Calculations on Al₂InGaO₆ (R3) with PBE yield an energy of formation of -2.27 eV/atom. With rVV10, we obtain for CaF2-type CoSi₂ (remark: doubtful: it includes the strain energy of another functional's geometry) an energy of formation of -0.34 eV/atom. In the lab, it shows a formation enthalpy of -24.6 kcal/mol, or -0.356 eV/atom (298 K).